First-principles data

N$_2$O* dissociation to N$_2$* and O* on Rh(111) with 1.9 preadsorbed methylcyclopentadienyl groups per nm², 1.57 nm² cell by harmonic transition-state theory on r2SCAN+rVV10//rev-vdW-DF2 (remark: the same calculation in rev-vdW-DF2 missed its lab check on clean surfaces' barriers; the slab's lower magnetic state isn't used) → log10 of the forward rate constant in s⁻¹ at 200 °C 11.8, log10 of the forward rate constant in s⁻¹ at 300 °C 12.1, log10 of the forward rate constant in s⁻¹ at 400 °C 12.3, log10 of the reverse rate constant in s⁻¹ at 300 °C, per site at unit coverages -9.6, log10 of the reactive sticking coefficient at 300 °C, neglecting site blocking by the layer 0.0
reaction Ru(dmbd)(CO)3* → Ru(CO)3* + dmbd* on Al-terminated RuAl(100) precovered with 1.9 CH3CH(CH2)CH3 per nm², 1.61 nm² cell, dmbd: 2,3-dimethylbutadiene by harmonic transition-state theory on rev-vdW-DF2 (remark: this method missed its lab check on clean surfaces' barriers; DFT didn't follow the whole path; may be too fast, as any rise to the separated fragments isn't counted) → log10 of the forward rate constant in s⁻¹ at 200 °C 8.9, log10 of the forward rate constant in s⁻¹ at 300 °C 9.7, log10 of the forward rate constant in s⁻¹ at 400 °C 10.2
SiHCl$_3$* → SiCl$_3$* + H* on Si-terminated IrSi(011) (b < a < c) with 7.6 Si nm⁻² preadsorbed, 1.57 nm² cell by harmonic transition-state theory on rev-vdW-DF2 (remark: this method missed its lab check on clean surfaces' barriers; may be too fast, as any rise to the separated fragments isn't counted) → log10 of the forward rate constant in s⁻¹ at 200 °C 10.3, log10 of the forward rate constant in s⁻¹ at 300 °C 10.6, log10 of the forward rate constant in s⁻¹ at 400 °C 10.8, log10 of the reactive sticking coefficient at 300 °C -1.7
reaction CoCp(CO)2* → CoCp(CO)* + CO* on Si-terminated CoSi2(111) precovered with 2.0 (Cp) per nm², 1.49 nm² cell by harmonic transition-state theory on RPBE//rev-vdW-DF2 (remark: the layer rearranges into a higher form than its reference, and a lower one may exist; the search may have missed a lower arrangement of the layer; may be too fast, as any rise to the separated fragments isn't counted; the reactant is unbound in this method, so this means little) → log10 of the forward rate constant in s⁻¹ at 200 °C 7.7, log10 of the forward rate constant in s⁻¹ at 300 °C 8.6, log10 of the forward rate constant in s⁻¹ at 400 °C 9.3